We ran r2SCAN meta-GGA on Y6CAs2 (space group P21/c) and found that its DOS-weighted average of E − E_F over occupied As 4p states is -3.43 eV. When Hf4C2BiAs (space group P-6m2) is calculated with r2SCAN meta-GGA, the DOS-weighted average of E − E_F over occupied Bi 6p states is -3.74 eV, the 4s orbital population per As atom (occupied states) is 1.5, the DOS-weighted average of E − E_F over occupied As 4s states is -11.17 eV, the 4p orbital population per As atom (occupied states) is 3.8 and the DOS-weighted average of E − E_F over occupied As 4p states is -3.09 eV. We ran r2SCAN+rVV10 on La6SiAs2S3 (space group C2/m) and found that its DOS-weighted average of E − E_F over occupied As 4s states is -10.39 eV, its 4p orbital population per As atom (occupied states) is 3.7, its DOS-weighted average of E − E_F over occupied As 4p states is -2.42 eV, its 3p orbital population per S atom (occupied states) is 4.6 and its DOS-weighted average of E − E_F over occupied S 3p states is -4.28 eV. We ran r2SCAN meta-GGA on Y2WCoSi2C (space group Cm) and found that its DOS-weighted average of E − E_F over occupied Si 3p states is -3.39 eV, its 2p orbital population per C atom (occupied states) is 3.2 and its DOS-weighted average of E − E_F over occupied C 2p states is -3.94 eV.